Simulation summary

When CsAgAsCl6 (space group C2, no. 5) (+0.5% [001] uniaxial strain) is calculated with hybrid DFT (HSE06), the calculated bandgap energy is 0.0 eV.

When antimony sulfide (space group P21/c, no. 14) (under biaxial strain of +1.6% in the (010) plane) is calculated with HSE06+D3(BJ), the calculated bandgap energy is 2.4 eV. When unstrained Sb2S3 (Pnma) is measured, the band gap is 1.78 eV (298 K, direct).

We ran mBEEF on HfV2SSe5 (space group P3m1, no. 156) and found that its calculated bandgap energy is 0.0 eV.

When RbGaPH (space group P3m1) is calculated with MS2, the calculated bandgap energy is 2.1 eV.

We ran hybrid DFT (HSE06) on Y4Sn2N (space group I4/mmm, no. 139) (same cell size and shape as Y4Ge2N) and found that its calculated bandgap energy is 0.0 eV.

We ran PBEsol+DMFT on TiW2N3 (space group R32, no. 155) and found that its calculated bandgap energy is 0.0 eV.

We ran evGW@r²SCAN on Ba2TlInBr5Cl (space group P1, no. 1) (same cell size and shape as Sr2TlInBr5Cl) and found that its calculated bandgap energy is 5.4 eV.

When HfTi4Se10 (space group P-3m1, no. 164) (same cell size and shape as HfZr4Se10) is calculated with DFT (PBEsol), the calculated bandgap energy is 0.0 eV.